* InGaZnO4 in the amorphous phase, O atom (neighbours Zn at 1.95 Å (which has 5 O), In at 2.07 Å (5 O), In at 2.08 Å (6 O)), defect-free, quenched sample 7, 1 eV broadening, energy scale calibrated to ZnO's measured peak: LAK with a full core hole on r²SCAN geometries (remark: such values missed their lab check; a learned potential made the glass) onset of the O K-edge absorption (where the cross-section reaches 0.25 Mb) 531.08 eV, centroid of the O K-edge absorption (over 528 to 548 eV) 538.24 eV, peak energy of the O K-edge absorption (1st of 5 peaks) 533.5 eV, peak energy of the O K-edge absorption (2nd of 5 peaks) 534.8 eV, peak energy of the O K-edge absorption (3rd of 5 peaks) 538.6 eV, peak energy of the O K-edge absorption (4th of 5 peaks) 540.8 eV